Task: estimate the B2GP-PLYP-D3(BJ)//ωB97X-D3(BJ) result for the gas-phase dissociative ionization e⁻ + V(OMe)3 → V(OMe)2⁺ + OCH3 + 2 e⁻ (remark: not checked against measurements).
Answer: reaction threshold energy from thermochemistry at 0 K 10.41 eV

Task: estimate the PBE0-D3(BJ)//ωB97X-D3(BJ) result for the gas-phase electron-impact dissociative ionization RuCl(CO)₃ + e⁻ → CO⁺ + RuCl(CO)₂ + 2e⁻ (remark: not checked against measurements).
Answer: reaction threshold energy from thermochemistry at 0 K 15.25 eV

Q: What does CCSD(T)//ωB97X-D3(BJ) give for the gas-phase dissociative electron attachment e⁻ + GeCl2(NCMe) → GeCl2⁻ + MeCN (NCMe: acetonitrile) (remark: not checked against measurements)?
A: The reaction threshold energy from thermochemistry at 0 K is -0.98 eV.

Q: What does B2GP-PLYP-D3(BJ)//ωB97X-D3(BJ) give for the gas-phase ion-pair formation e⁻ + Ti(OEt)4 → Ti(OEt)3⁺ + OEt⁻ + e⁻ (remark: not checked against measurements)?
A: The reaction threshold energy from thermochemistry at 0 K is 8.82 eV.

Q: What does ωB97M-V//ωB97X-D3(BJ) give for dissociative ionization of gaseous PtCl by electron impact to give Pt + Cl⁺ + 2 e⁻ (remark: not checked against measurements; a ground state's spin is unsure)?
A: The reaction threshold energy from thermochemistry at 0 K is 16.39 eV.

Task: estimate the PBE0-D3(BJ)//ωB97X-D3(BJ) result for the gas-phase ion-pair formation e⁻ + SiF2(OSiMe3) → SiF(OSiMe3)⁺ + F⁻ + e⁻ (remark: not checked against measurements).
Answer: reaction threshold energy from thermochemistry at 0 K 10.24 eV

Task: estimate the CCSD(T)//ωB97X-D3(BJ) result for the gas-phase ion-pair formation e⁻ + NbBr4 → NbBr3⁺ + Br⁻ + e⁻ (remark: not checked against measurements).
Answer: reaction threshold energy from thermochemistry at 0 K 7.93 eV

Q: What does ωB97M-V//ωB97X-D3(BJ) give for the gas-phase dissociative ionization e⁻ + Cu(acac)(PH3) → Cu(PH3) + acac⁺ (rearranged) + 2 e⁻ (acac: acetylacetonato) (remark: not checked against measurements)?
A: The reaction threshold energy from thermochemistry at 0 K is 12.57 eV.

Q: What does B2GP-PLYP-D3(BJ)//ωB97X-D3(BJ) give for the gas-phase dissociative ionization e⁻ + MoMeCl3 → MoMeCl2⁺ + Cl + 2 e⁻ (remark: not checked against measurements)?
A: The reaction threshold energy from thermochemistry at 0 K is 12.13 eV.

Task: estimate the B2GP-PLYP-D3(BJ)//ωB97X-D3(BJ) result for the gas-phase ion-pair formation e⁻ + GaH2(OiPr) → GaH(OiPr)⁺ + H⁻ + e⁻ (remark: not checked against measurements).
Answer: reaction threshold energy from thermochemistry at 0 K 9.55 eV

Q: What does B2GP-PLYP-D3(BJ)//ωB97X-D3(BJ) give for the reaction B(NH₂)₃(g) + e⁻ → B(NH₂)₂⁻(g) + NH₂(g) (remark: not checked against measurements)?
A: The reaction threshold energy from thermochemistry at 0 K is 5.31 eV.

Task: estimate the r²SCAN-D4//ωB97X-D3(BJ) result for the gas-phase dissociative electron attachment e⁻ + ZrF(NMe2)2 → Zr(NMe2)2 + F⁻ (remark: not checked against measurements; a ground state's spin is unsure).
Answer: reaction threshold energy from thermochemistry at 0 K 3.66 eV